DFT results

NbLuN2 (space group P63/mmc) was studied in PET-MAD-S 1.6 (machine-learned potential), where its lowest zone-center optical phonon frequency (negative if imaginary) equals 88.09 1/cm.
Within GGA-PBEsol, MgLaCuZn (space group F-43m) is found to have a lowest zone-center optical phonon frequency (negative if imaginary) of 85.51 1/cm, a dimensionless electron–phonon coupling λ_el-ph of 0.388 and an electron mean free path λ (300 K) of 5.965 nm.
Within PET-OMat-S (machine-learned potential), AlTi2C (space group R-3m) ((11-20) biaxial strain, ε = -0.5%) is found to have a lowest zone-center optical phonon frequency (negative if imaginary) of 180.1 1/cm.
CaSrSb (space group I4/mmm) (under 8 GPa pressure) was studied in vdW-DF-C09, where its lowest zone-center optical phonon frequency (negative if imaginary) equals 67.19 1/cm.
RbPSSe2 (space group Immm) was studied in GGA-PBEsol, where its lowest zone-center optical phonon frequency (negative if imaginary) equals 18.09 1/cm.
HgMgGe2As4 (space group I-4) (under uniaxial strain of +2.4% in the [001] direction, other dimensions fixed) was studied in PET-OMAD-S (machine-learned potential), where its lowest zone-center optical phonon frequency (negative if imaginary) equals 34.19 1/cm.
Ba2FeO2F2 (space group I4/mmm) was studied in HSE, where its lowest zone-center optical phonon frequency (negative if imaginary) equals 88.37 1/cm.
Cu2Pt3 (space group P-3m1) was studied in GGA-PBEsol, where its lowest zone-center optical phonon frequency (negative if imaginary) equals 75.09 1/cm.
Ti3W2 (space group R-3m) was studied in r²SCAN, where its lowest zone-center optical phonon frequency (negative if imaginary) equals 117.4 1/cm.
Within GGA-PBEsol, SnIn2 (space group C2/m) is found to have a lowest zone-center optical phonon frequency (negative if imaginary) of 45.30 1/cm.
Th3Te3H3IBr2 (space group Cm) was studied in SevenNet-0+D3(BJ) (machine-learned potential), where its lowest zone-center optical phonon frequency (negative if imaginary) equals 39.48 1/cm.
InPd2Mn (space group Fm-3m) was studied in GGA-PBEsol, where its lowest zone-center optical phonon frequency (negative if imaginary) equals 119.8 1/cm.
TaB (space group Cmcm) was studied in optB88-vdW, where its lowest zone-center optical phonon frequency (negative if imaginary) equals 158.9 1/cm.
Within r²SCAN+D3(BJ)-ATM, Y2CF2 (space group P-3m1) is found to have a lowest zone-center optical phonon frequency (negative if imaginary) of 140.7 1/cm, an average high-frequency dielectric constant of 6.121 and a static refractive index n(0) averaged over directions of 2.474.
Y3GaO6 (space group Cmc21) (at 8 GPa) was studied in SevenNet-l3i5 (machine-learned potential), where its lowest zone-center optical phonon frequency (negative if imaginary) equals 90.57 1/cm.
Li2HfO3 (space group Cmmm) was studied in SevenNet-0+D3(BJ) (machine-learned potential), where its lowest zone-center optical phonon frequency (negative if imaginary) equals 196.2 1/cm.